First-principles data

We ran DFT (r2SCAN) on orthorhombic CaLa₂O₄ [Pnma] and found that its mean Bader basin volume (Ca) is 12.9 Å³, its mean Bader basin volume (La) is 18.5 Å³ and its mean Bader basin volume (O) is 15.3 Å³.

When tetragonal Mg₄Pd₅Ga [P4/mmm] is calculated with DFT (r2SCAN), the bulk modulus is 112 GPa.

We ran r²SCAN+U on LiMnTiO4 [C2/c] and found that its electron mass (along b) is 1.6 m_e, its electron mass (at 20° from [101]) is 2.4 m_e and its electron mass (at 4° from [10−1]) is 5.3 m_e.

When C10H10S8 [P-1] is calculated with r²SCAN+rVV10, the calculated band gap is 1.84 eV.

We ran DFT (r2SCAN) on orthorhombic Zn₂SnGeN₄ [Pmn2₁] and found that its bulk over shear modulus is 2.00, its longitudinal sound speed is 6.65 km/s, its transverse sound speed is 3.65 km/s, its mean sound speed is 4.06 km/s, its Debye temperature is 524 K and its minimum lattice thermal conductivity is 1.5 W/(m K).

When tetragonal Cr₃Ni₁₂In [P4/mmm] is calculated with DFT (r2SCAN), the mean Bader charge (Cr) is 0.85 e, the mean Bader charge (Ni) is -0.26 e and the mean Bader charge (In) is 0.53 e.

We ran DFT (r2SCAN) on rhombohedral Ag₆RhF₈ [R3̄m] and found that its electrons per atom (filled shells, Ag 4d) is 9.9, its band centre from the Fermi level (filled shells, Ag 4d) is -2.61 eV, its electrons per atom (filled shells, Rh 4d) is 7.0, its band centre from the Fermi level (filled shells, Rh 4d) is -2.52 eV, its electrons per atom (filled shells, F 2p) is 5.6 and its band centre from the Fermi level (filled shells, F 2p) is -4.68 eV.

We ran DFT (r2SCAN) on monoclinic SrAs₂O₆ [C2/c] and found that its hole mass (at 9° from the normal to the ab plane) is 0.88 m_e and its hole mass (at 9° from a) is 4.1 m_e.

We ran hybrid DFT (HSE06) on monoclinic FeU₂S₅ [C2/c] and found that its calculated least direct gap is 1.85 eV.

When tetragonal Ti₂Co₅GaB₂ [P4/mbm] is calculated with DFT (r2SCAN), the electrons per atom (filled shells, Ga 4p) is 2.6, the band centre from the Fermi level (filled shells, Ga 4p) is -4.03 eV, the electrons per atom (filled shells, B 2p) is 2.7 and the band centre from the Fermi level (filled shells, B 2p) is -4.69 eV.

We ran DFT (r2SCAN) on monoclinic Ag₂MnCr₂Se₆ [C2/m] and found that its distance to the next valence band of its spin is 0.07 eV.

When tetragonal Sr₂Rh₄ZnSb₃ [P4̄m2] is calculated with DFT (r2SCAN), the states at the Fermi level per eV per atom of its element (Sr 4d) is 0.51, the states at the Fermi level per eV per atom of its element (Rh 4d) is 0.76, the states at the Fermi level per eV per atom of its element (Zn 3d) is 0.013, the states at the Fermi level per eV per atom of its element (Sb 5s) is 0.040 and the states at the Fermi level per eV per atom of its element (Sb 5p) is 0.59.

We ran r²SCAN+U shifted to the HSE06 gap on monoclinic BaCaMoF₇ [P2₁/c] and found that its refractive index at 589 nm (at 32° from a) is 1.58, its refractive index at 589 nm (along b) is 1.59 and its refractive index at 589 nm (at 33° from c) is 1.60.

When monoclinic Hf₂ON₂ [Cc] is calculated with r²SCAN shifted to the HSE06 gap, the refractive index at 589 nm (at 60° from c) is 2.52, the refractive index at 589 nm (along b) is 2.67 and the refractive index at 589 nm (at 27° from a) is 2.68.

We ran r²SCAN shifted to the HSE06 gap on monoclinic LiP₄N₇ [C2/c] and found that its refractive index at 589 nm (at 10° from a) is 1.99, its refractive index at 589 nm (nearly perpendicular to the ab plane) is 2.04 and its refractive index at 589 nm (along b) is 2.04.

We ran DFT (r2SCAN) on rhombohedral Sc₃Co₇Zn₂ [R3̄m] and found that its calculated band gap is 0.00 eV.

When orthorhombic ErMnSi [Pnma] is calculated with DFT (r2SCAN), the resistivity times mean free path along worst axis is 30.1 ×10⁻¹⁶ Ω m².

When monoclinic Sc₂HI₃ [C2/m] is calculated with hybrid DFT (HSE06), the sizes of the largest moments within atomic spheres (Sc) is 0.27 μB.

When La2Pd2Pt6Sb [Amm2] is calculated with DFT (r2SCAN), the colour CIELAB (L*) is 79, the colour CIELAB (a*) is 2, the colour CIELAB (b*) is 3 and the colour CIELAB (C*) is 4.

We ran r²SCAN+rVV10 on tetragonal BaRhSi [P4/nmm] and found that its volume is 27.5 Å³/atom.

We ran DFT (r2SCAN) on BaRh2B2 [Fddd] and found that its absorption of a small sphere in water (400 to 700 nm) is 15 μm²/μm³ and its absorption of a small sphere in water (700 to 1350 nm) is 6.5 μm²/μm³.

When monoclinic BaMoF₇ [P2₁/m] is calculated with r²SCAN+U, the density is 4.71 g/cm³.

When monoclinic La₆RhPt₅ [C2/m] is calculated with DFT (r2SCAN), the wavelength (dip in reflectance) is 480 nm and the reflectance (dip in reflectance) is 34 %.

When orthorhombic BaRuZn₃ [Imma] is calculated with DFT (r2SCAN), the nearest neighbours (Ru–Zn) is 2.45 Å and the nearest neighbours (Ba–Zn) is 3.47 Å.

When tetragonal La₂Ni₄RhGe₃ [P4̄m2] is calculated with DFT (r2SCAN), the volume is 17.0 Å³/atom.

We ran DFT (r2SCAN) on tetragonal Sr₂Ag₃GaSn₄ [P4̄m2] and found that its interband ε2 (0.5 eV) is 38, its interband ε2 (0.75 eV) is 26, its interband ε2 (1 eV) is 19, its interband ε2 (1.25 eV) is 14, its interband ε2 (1.5 eV) is 19 and its interband ε2 (2 eV) is 20.

We ran DFT (r2SCAN) on TiCo6Ge6 [P6/mmm] (remark: metallic, and in good metals electrons carry most of the heat) and found that its bulk over shear modulus is 1.69, its longitudinal sound speed is 6.34 km/s, its transverse sound speed is 3.64 km/s, its mean sound speed is 4.05 km/s, its Debye temperature is 518 K and its minimum lattice thermal conductivity is 1.4 W/(m K).

When hexagonal La₂Si₃O₉ [P6₃/m] is calculated with DFT (r2SCAN), the mean Bader charge (La) is 2.27 e, the mean Bader charge (Si) is 3.32 e and the mean Bader charge (O) is -1.61 e.

We ran hybrid DFT (HSE06) on rhombohedral Tl₃CrU₃S₈ [R3̄m] and found that its calculated gap of one spin is 2.71 eV.

When orthorhombic SrGaBi [Pnma] is calculated with r²SCAN+rVV10, the interband ε2 (0.5 eV) is 29, the interband ε2 (0.75 eV) is 19, the interband ε2 (1 eV) is 9.8, the interband ε2 (1.25 eV) is 14, the interband ε2 (1.5 eV) is 20 and the interband ε2 (2 eV) is 18.

We ran r²SCAN+rVV10 shifted to the HSE06 gap on monoclinic Sr₂Mg₂Sb₃ [C2/m] and found that its refractive index at 589 nm (at 60° from a) is 3.52, its refractive index at 589 nm (along b) is 3.44 and its refractive index at 589 nm (at 24° from c) is 3.49.

When monoclinic La₃Ni₂Cu₄ [C2/m] is calculated with DFT (r2SCAN), the interband ε2 (3 eV) is 12 and the interband ε2 (5 eV) is 4.2.